Simulation summary

Calculations on intact adsorbed acetylacetone (enol) on wurtzite ZnO(10-10) fluorinated to 11.9 F/nm² (θ = 0.75 nm⁻²) with r²SCAN on r²SCAN+rVV10 geometries (remark: the surface is metastable, as it has a lower form; at best metastable, as a reacted form is lower; a bond of the surface opens) yield an E_vac(with adsorbate) − E_vac(without adsorbate) of -1.54 eV.
With r²SCAN on r²SCAN+rVV10 geometries, we obtain for the adsorbed product of the step O-H* + O-GeH3* → (O)2GeH2* + H2 (earlier: Ge2H6 binds at O-H and loses GeH3 as GeH4; GeH3 = germyl) on amorphous SiO2 with 4.1 OH groups/nm² (θ = 0.69 nm⁻²) (remark: one small patch, and a learned potential made the glass; the surface is metastable, as it has a lower form; the product may have lower forms) an E_vac(with adsorbate) − E_vac(without adsorbate) of -0.19 eV.
Calculations on the adsorbed product of the step O-Hf(OtBu)3* + H2O → O-Hf(OH)(OtBu)2* + tBuOH (earlier: Hf(OtBu)4 binds at O-H and loses OtBu as tBuOH) on hydroxylated m-HfO2(-111) with terminal and bridging OH coverages of 2.3 and 2.3 nm⁻² (θ = 0.76 nm⁻²) with r²SCAN on r²SCAN+rVV10 geometries (remark: the product may have lower forms) yield an E_vac(with adsorbate) − E_vac(without adsorbate) of -0.90 eV.